Task: estimate the PBEsol result for tetragonal Au-Cu-Al compound AuCuAl4 (space group No. 97).
Answer: density of states within about 0.2 eV of the Fermi level 0.339 states/eV per atom